Simulation summary

We ran SCAN+rVV10 on monoclinic K2H2Se in C2/c, #15 (remark: doubtful) and found that its hole mass (harmonic mean over directions) is 3.276 m_e.
When rhombohedral ordered AlAs0.4Sb0.6 in R3m, #160 is calculated with r2SCAN-L, the hole mass (harmonic mean over directions) is 0.242 m_e.
We ran mBEEF on tetragonal NaCu2VSe4 in P-42m, #111 (remark: doubtful) and found that its hole mass (harmonic mean over directions) is 0.707 m_e.
We ran BLYP on orthorhombic Li2GeS3 in Imm2, #44 and found that its hole mass (harmonic mean over directions) is 1.249 m_e, its shear modulus (Hill average) is 16.43 GPa, its Young's modulus (Hill average) is 42.06 GPa, its Poisson's ratio (Hill average) is 0.280 and its longitudinal speed of sound in a polycrystal is 4.789 km/s.
We ran r2SCAN on monoclinic BaSe2S in Cc, #9 (remark: doubtful: it relaxed to a cell whose proportions differ from the given one's by over 8%) and found that its hole mass (harmonic mean over directions) is 0.805 m_e, its shear modulus (Hill average) is 9.27 GPa, its Young's modulus (Hill average) is 24.30 GPa, its Poisson's ratio (Hill average) is 0.311 and its longitudinal speed of sound in a polycrystal is 2.903 km/s.
We ran PBEsol on HgZn3S2Se2 in Pmm2 and found that its hole mass (harmonic mean over directions) is 0.206 m_e, its shear modulus (Hill average) is 25.58 GPa, its Young's modulus (Hill average) is 68.09 GPa, its Poisson's ratio (Hill average) is 0.331 and its longitudinal speed of sound in a polycrystal is 4.180 km/s.
We ran TPSS on cubic ordered Rb0.5K0.5Cl in Fm-3m, #225 and found that its hole mass (harmonic mean over directions) is 1.540 m_e.
We ran r2SCAN+rVV10 on ScGaAl3As5 in Imm2 and found that its hole mass (harmonic mean over directions) is 0.494 m_e.
We ran r2SCAN on tetragonal AgAl3P2Se2 in P-4m2, #115 (remark: doubtful) and found that its hole mass (harmonic mean over directions) is 0.582 m_e.
When orthorhombic Mg2CdS2Se in Cmc2_1, #36 is calculated with PBEsol, the hole mass (harmonic mean over directions) is 0.666 m_e, the shear modulus (Hill average) is 16.49 GPa, the Young's modulus (Hill average) is 45.00 GPa, the Poisson's ratio (Hill average) is 0.364 and the longitudinal speed of sound in a polycrystal is 4.723 km/s.
We ran PBEsol on rhombohedral RbCd2BO3Cl2 in R32, #155 and found that its hole mass (harmonic mean over directions) is 2.117 m_e, its shear modulus (Hill average) is 8.55 GPa, its Young's modulus (Hill average) is 22.82 GPa, its elastic constant C11 is 57.81 GPa, its elastic constant C12 is 24.17 GPa and its elastic constant C13 is 14.87 GPa.
We ran TASK on CaGeTe2 in R-3m and found that its hole mass (harmonic mean over directions) is 0.584 m_e.
When scheelite LuNbO4 is calculated with WC, the hole mass (harmonic mean over directions) is 1.811 m_e.
We ran optB88-vdW on triclinic Zn2GeSiSb3P in P1, #1 (remark: doubtful: the gap is so narrow that the bands may be inverted) and found that its hole mass (harmonic mean over directions) is 0.077 m_e.
When tetragonal NaBeSb in P4/nmm, #129 is calculated with r2SCAN, the hole mass (harmonic mean over directions) is 0.248 m_e.
When cubic LiTl2AlF6 in Fm-3m, #225 is calculated with r2SCAN (remark: doubtful), the hole mass (harmonic mean over directions) is 1.087 m_e.
We ran r2SCAN on K4SeSO6 in P3m1 (remark: doubtful) and found that its hole mass (harmonic mean over directions) is 6.975 m_e.
We ran r2SCAN on triclinic BeCdGeSO3 in P1, #1 (remark: doubtful) and found that its hole mass (harmonic mean over directions) is 2.000 m_e.
When monoclinic LuAlNb2O8 in Cm, #8 is calculated with TASK (remark: doubtful), the hole mass (harmonic mean over directions) is 5.683 m_e.
We ran r2SCAN-L on trigonal Pb3Zn3Se5Te in P3m1, #156 and found that its hole mass (harmonic mean over directions) is 0.398 m_e.
When tetragonal ordered Cd0.25Zn0.75O in P-4m2, #115 is calculated with AK13, the hole mass (harmonic mean over directions) is 0.669 m_e.
When hexagonal SrLiAs in P-6m2, #187 is calculated with optB88-vdW, the hole mass (harmonic mean over directions) is 0.522 m_e, the shear modulus (Hill average) is 28.49 GPa, the Young's modulus (Hill average) is 68.88 GPa, the elastic constant C11 is 92.73 GPa and the elastic constant C12 is 22.44 GPa.
We ran optB88-vdW on CdAgRhH6 in F-43m and found that its hole mass (harmonic mean over directions) is 0.988 m_e.
When tetragonal GaVO4 in I-4, #82 is calculated with PBEsol (remark: doubtful: two programs disagree under PBEsol), the hole mass (harmonic mean over directions) is 4.448 m_e.